Simulation summary

| Compound | Space group | Theory | Result |
|---|---|---|---|
| Zr4Al3 | P6/mmm | PBE | magnetization M 0.00 Bohr magnetons per atom |
| Rb2PdI5 | C2/m | HSE06 | theoretical smallest direct gap 0.85 eV |